{"formula": "Sc2GeTe", "sg": "R-3m", "xc": "r2SCAN", "density [g/cm³]": 5.15, "energy above competing phases [meV/atom]": 20, "cohesive energy [eV/atom]": 4.73, "states at Fermi level [per eV per atom]": 0.13}
{"formula": "MnRuSn₄", "sg": "I422, no. 97", "xc": "r2SCAN", "density [g/cm³]": 8.71, "energy above competing phases [meV/atom]": 40, "cohesive energy [eV/atom]": 3.83, "states at Fermi level [per eV per atom]": 0.44}
{"formula": "ordered Ge₀.₇₅Si₀.₂₅", "sg": "P4̄m2, no. 115", "xc": "r2SCAN", "density [g/cm³]": 4.63, "energy above competing phases [meV/atom]": 8, "cohesive energy [eV/atom]": 4.07}
{"formula": "Mn₅Ge", "sg": "Cmmm, no. 65", "case": "spin-restricted", "xc": "r2SCAN", "density [g/cm³]": 8.75, "cohesive energy [eV/atom]": 2.87, "states at Fermi level [per eV per atom]": 1.899}
{"formula": "NbMnGe", "sg": "P6̄2m, no. 189", "xc": "r2SCAN", "density [g/cm³]": 7.92, "energy above competing phases [meV/atom]": -58, "cohesive energy [eV/atom]": 4.94, "states at Fermi level [per eV per atom]": 0.57}
{"formula": "CdZn₂Te₃", "sg": "Cc, no. 9", "xc": "r²SCAN+rVV10", "density [g/cm³]": 5.75, "energy above competing phases [meV/atom]": 5, "cohesive energy [eV/atom]": 2.56}
{"formula": "MnHf₈Te₆", "sg": "Pmmn, no. 59", "xc": "r2SCAN", "density [g/cm³]": 9.86, "energy above competing phases [meV/atom]": 12, "cohesive energy [eV/atom]": 5.20, "states at Fermi level [per eV per atom]": 0.49}
{"formula": "La2Ir2Cd", "sg": "C2/c", "xc": "r2SCAN", "density [g/cm³]": 10.85, "energy above competing phases [meV/atom]": 5, "cohesive energy [eV/atom]": 5.31, "states at Fermi level [per eV per atom]": 0.36}
{"formula": "NaGaTe₂", "sg": "I4/mcm, no. 140", "xc": "r²SCAN+rVV10", "density [g/cm³]": 5.10, "energy above competing phases [meV/atom]": -3, "cohesive energy [eV/atom]": 3.00}
{"formula": "LuWO₄", "sg": "P2/c, no. 13", "xc": "r²SCAN+U+rVV10", "density [g/cm³]": 10.04, "energy above competing phases [meV/atom]": 8}
{"formula": "LaPt₂Si₂", "sg": "I4/mmm, no. 139", "xc": "r2SCAN", "density [g/cm³]": 10.59, "cohesive energy [eV/atom]": 6.01, "states at Fermi level [per eV per atom]": 0.547}
{"formula": "calcium metavanadate", "sg": "C2/m, no. 12", "xc": "r2SCAN", "density [g/cm³]": 3.10, "energy above competing phases [meV/atom]": -15, "cohesive energy [eV/atom]": 5.97}
{"formula": "Sr₆ZrO₈", "sg": "Fm3̄m, no. 225", "xc": "r2SCAN", "density [g/cm³]": 4.74, "energy above competing phases [meV/atom]": 19, "cohesive energy [eV/atom]": 5.77}
{"formula": "ordered Sn₀.₅Ge₀.₅O₂", "sg": "P2/c, no. 13", "xc": "r2SCAN", "density [g/cm³]": 6.77, "energy above competing phases [meV/atom]": 35, "cohesive energy [eV/atom]": 4.89}
{"formula": "Hf2Co12P7", "sg": "P-6", "xc": "r2SCAN", "density [g/cm³]": 8.94, "energy above competing phases [meV/atom]": -36, "cohesive energy [eV/atom]": 5.14, "states at Fermi level [per eV per atom]": 0.29}
{"formula": "RuAl2", "sg": "Fddd", "xc": "r2SCAN", "density [g/cm³]": 6.24, "energy above competing phases [meV/atom]": -82, "cohesive energy [eV/atom]": 5.26, "experimental value": "density = 6.206 g/cm³ (X-ray)"}